Zn2Cu2MgLa (P-3m1) was studied in DFT-r2SCAN, where its number of 3d electrons per zinc atom in filled states equals 10 and its centre of gravity of the occupied Zn 3d states with respect to the Fermi energy equals -7.40 eV. Ni4YCaP4 (P4/mmm) was studied in DFT-r2SCAN, where its number of 4d electrons per yttrium atom in filled states equals 2.3, its number of 3d electrons per nickel atom in filled states equals 8.9, its centre of gravity of the occupied Ni 3d states with respect to the Fermi energy equals -2.41 eV, its number of 3p electrons per phosphorus atom in filled states equals 3.9 and its centre of gravity of the occupied P 3p states with respect to the Fermi energy equals -5.06 eV. Pd5HfGe (P4/mmm) was studied in DFT-r2SCAN, where its number of 4p electrons per germanium atom in filled states equals 2.9 and its centre of gravity of the occupied Ge 4p states with respect to the Fermi energy equals -4.39 eV. Zn3Ta4Y2N3 (C2/c) was studied in DFT-r2SCAN, where its number of 2p electrons per nitrogen atom in filled states equals 4.0 and its centre of gravity of the occupied N 2p states with respect to the Fermi energy equals -6.19 eV. Au8Pd4Ba (I4/mmm) was studied in DFT-r2SCAN, where its number of 5p electrons per barium atom in filled states equals 6.0, its centre of gravity of the occupied Ba 5p states with respect to the Fermi energy equals -13.01 eV, its number of 4d electrons per palladium atom in filled states equals 9.4, its centre of gravity of the occupied Pd 4d states with respect to the Fermi energy equals -2.32 eV, its number of 5d electrons per gold atom in filled states equals 9.8 and its centre of gravity of the occupied Au 5d states with respect to the Fermi energy equals -3.95 eV. Bi2Sr6SbN (P21/c) was studied in r2SCAN+rVV10, where its number of 6s electrons per bismuth atom in filled states equals 1.8, its centroid of the occupied Bi 6s PDOS (E_VBM = 0) equals -9.73 eV, its number of 6p electrons per bismuth atom in filled states equals 4.9, its centroid of the occupied Bi 6p PDOS (E_VBM = 0) equals -1.17 eV, its number of 5s electrons per antimony atom in filled states equals 1.8 and its centroid of the occupied Sb 5s PDOS (E_VBM = 0) equals -7.89 eV. Cu7Ag (Cmmm) was studied in DFT-r2SCAN, where its number of 3d electrons per copper atom in filled states equals 9.8, its centre of gravity of the occupied Cu 3d states with respect to the Fermi energy equals -2.91 eV, its number of 4d electrons per silver atom in filled states equals 9.8 and its centre of gravity of the occupied Ag 4d states with respect to the Fermi energy equals -5.50 eV. Within DFT-r2SCAN, Sn3TiO8 (Immm) is found to have a number of 2p electrons per oxygen atom in filled states of 5.0 and a centroid of the occupied O 2p PDOS (E_VBM = 0) of -2.53 eV. Within DFT-r2SCAN, AuAg5 (Cmmm) is found to have a number of 4d electrons per silver atom in filled states of 9.9, a centre of gravity of the occupied Ag 4d states with respect to the Fermi energy of -4.73 eV, a number of 5d electrons per gold atom in filled states of 9.8 and a centre of gravity of the occupied Au 5d states with respect to the Fermi energy of -4.32 eV. LiTaF6 (Fm-3m) was studied in DFT-r2SCAN, where its number of 5d electrons per tantalum atom in filled states equals 2.0, its centroid of the occupied Ta 5d PDOS (E_VBM = 0) equals -2.82 eV, its number of 2p electrons per fluorine atom in filled states equals 5.5 and its centroid of the occupied F 2p PDOS (E_VBM = 0) equals -1.40 eV. Within r2SCAN+U, KNiC2O6 (R-3) is found to have a number of 2p electrons per oxygen atom in filled states of 4.8 and a centre of gravity of the occupied O 2p states with respect to the Fermi energy of -3.57 eV. Within r2SCAN+U, Nb3UK4O12 (Im-3m) is found to have a number of 3p electrons per potassium atom in filled states of 5.9, a centroid of the occupied K 3p PDOS (E_VBM = 0) of -12.24 eV, a number of 6d electrons per uranium atom in filled states of 1.6, a centroid of the occupied U 6d PDOS (E_VBM = 0) of -4.16 eV, a number of 5f electrons per uranium atom in filled states of 2.6 and a centroid of the occupied U 5f PDOS (E_VBM = 0) of -1.73 eV. Within DFT-r2SCAN, Cu6RhLi (P-6m2) is found to have a number of 4d electrons per rhodium atom in filled states of 8.6, a centre of gravity of the occupied Rh 4d states with respect to the Fermi energy of -2.41 eV, a number of 3d electrons per copper atom in filled states of 9.8 and a centre of gravity of the occupied Cu 3d states with respect to the Fermi energy of -2.83 eV. Within DFT-r2SCAN, GaIn3Pt2Sc2 (Cm) is found to have a number of 3d electrons per scandium atom in filled states of 1.7, a centre of gravity of the occupied Sc 3d states with respect to the Fermi energy of -1.96 eV, a number of 5d electrons per platinum atom in filled states of 9.0, a centre of gravity of the occupied Pt 5d states with respect to the Fermi energy of -3.72 eV, a number of 5s electrons per indium atom in filled states of 1.1 and a centre of gravity of the occupied In 5s states with respect to the Fermi energy of -6.28 eV. AgSbOS (Pbcm) was studied in DFT-r2SCAN, where its number of 4d electrons per silver atom in filled states equals 9.8, its centroid of the occupied Ag 4d PDOS (E_VBM = 0) equals -3.80 eV, its number of 5s electrons per antimony atom in filled states equals 1.7, its centroid of the occupied Sb 5s PDOS (E_VBM = 0) equals -7.53 eV, its number of 5p electrons per antimony atom in filled states equals 1.6 and its centroid of the occupied Sb 5p PDOS (E_VBM = 0) equals -4.44 eV. WV5Si2 (P-4m2) was studied in DFT-r2SCAN, where its number of 3d electrons per vanadium atom in filled states equals 4.0, its centre of gravity of the occupied V 3d states with respect to the Fermi energy equals -1.56 eV, its number of 5d electrons per tungsten atom in filled states equals 5.2, its centre of gravity of the occupied W 5d states with respect to the Fermi energy equals -2.48 eV, its number of 3p electrons per silicon atom in filled states equals 3.1 and its centre of gravity of the occupied Si 3p states with respect to the Fermi energy equals -3.64 eV. Al6AuDy2Si4 (R-3m) was studied in DFT-r2SCAN, where its number of 5d electrons per dysprosium atom in filled states equals 2.2, its centre of gravity of the occupied Dy 5d states with respect to the Fermi energy equals -3.08 eV, its number of 5d electrons per gold atom in filled states equals 9.5, its centre of gravity of the occupied Au 5d states with respect to the Fermi energy equals -6.90 eV, its number of 3p electrons per aluminum atom in filled states equals 2.0 and its centre of gravity of the occupied Al 3p states with respect to the Fermi energy equals -4.72 eV. Within r2SCAN+rVV10, LuHCl (R-3m) is found to have a number of 5d electrons per lutetium atom in filled states of 2.0, a centre of gravity of the occupied Lu 5d states with respect to the Fermi energy of -4.90 eV, a number of 4f electrons per lutetium atom in filled states of 14, a centre of gravity of the occupied Lu 4f states with respect to the Fermi energy of -6.44 eV, a number of 1s electrons per hydrogen atom in filled states of 1.1 and a centre of gravity of the occupied H 1s states with respect to the Fermi energy of -7.19 eV. PtLaSb (P63/mmc) was studied in r2SCAN+rVV10, where its number of 5s electrons per antimony atom in filled states equals 1.5, its centre of gravity of the occupied Sb 5s states with respect to the Fermi energy equals -10.26 eV, its number of 5p electrons per antimony atom in filled states equals 3.6 and its centre of gravity of the occupied Sb 5p states with respect to the Fermi energy equals -3.41 eV. Tl3BSe2S (P21/m) was studied in r2SCAN+rVV10, where its number of 6s electrons per thallium atom in filled states equals 1.8, its centroid of the occupied Tl 6s PDOS (E_VBM = 0) equals -4.77 eV, its number of 6p electrons per thallium atom in filled states equals 1.0, its number of 2p electrons per boron atom in filled states equals 2.3, its number of 4p electrons per selenium atom in filled states equals 4.4 and its centroid of the occupied Se 4p PDOS (E_VBM = 0) equals -2.49 eV. Ag9Zn2Al (P4/mmm) was studied in DFT-r2SCAN, where its number of 4d electrons per silver atom in filled states equals 9.8, its centre of gravity of the occupied Ag 4d states with respect to the Fermi energy equals -5.11 eV, its number of 3d electrons per zinc atom in filled states equals 10, its centre of gravity of the occupied Zn 3d states with respect to the Fermi energy equals -7.68 eV, its number of 3p electrons per aluminum atom in filled states equals 2.7 and its centre of gravity of the occupied Al 3p states with respect to the Fermi energy equals -3.47 eV. Within r2SCAN+rVV10, BaCuAl (P4/nmm) is found to have a number of 5p electrons per barium atom in filled states of 6.0, a centre of gravity of the occupied Ba 5p states with respect to the Fermi energy of -14.00 eV, a number of 3d electrons per copper atom in filled states of 9.8, a centre of gravity of the occupied Cu 3d states with respect to the Fermi energy of -3.32 eV, a number of 3p electrons per aluminum atom in filled states of 2.6 and a centre of gravity of the occupied Al 3p states with respect to the Fermi energy of -2.79 eV. SnRu4Sc3 (R-3m) was studied in DFT-r2SCAN, where its number of 5p electrons per tin atom in filled states equals 2.7 and its centre of gravity of the occupied Sn 5p states with respect to the Fermi energy equals -3.68 eV. Within DFT-r2SCAN, Al16Os7Zr6 (Fm-3m) is found to have a number of 4d electrons per zirconium atom in filled states of 3.0, a centre of gravity of the occupied Zr 4d states with respect to the Fermi energy of -2.15 eV, a number of 5d electrons per osmium atom in filled states of 7.3, a centre of gravity of the occupied Os 5d states with respect to the Fermi energy of -2.72 eV, a number of 3p electrons per aluminum atom in filled states of 2.2 and a centre of gravity of the occupied Al 3p states with respect to the Fermi energy of -3.81 eV.